Simulation summary

Formula	System	Method	Remark	Net Mo growth per cycle (300 °C) [atoms/nm²]	Net Si growth per cycle (300 °C) [atoms/nm²]
thermal ALD of MoSi2 on Si-terminated hexagonal MoSi2(10-11) from MoI4, then SiH2I2	doses: 10 Pa for 2 s then 100 Pa for 10 s, with 5 s purges	a mean-field microkinetic model on r2SCAN+rVV10//rev-vdW-DF2 (worse than guessing on published processes)	this model missed its lab check; growth from the precursor alone may be false; saturation is unsure, as dense layers rebuild the surface; unlimited, CVD-like growth from an endless supply of gas, off the film's composition, with solid MoI2 favoured; the amount may depend on the film's assumed reach	26	22